First-principles data

With HSE06 hybrid DFT, we obtain for the complex formed by H in an interstitial position and O in an interstitial position in zinc-blende SiGe (an ordered alloy, charge 0, spin 1/2, about Cs symmetry, nucleus: Ge with 4 Si at 2.40 Å, 3.85 Å from the atom with the most spin) (remark: this charge is never the stable one; the isotropic part lacks core polarization) a principal ⁷³Ge hyperfine value (smallest in size) of -18.6 MHz, a principal ⁷³Ge hyperfine value (middle in size) of -19.3 MHz and a principal ⁷³Ge hyperfine value (largest in size) of -26.5 MHz.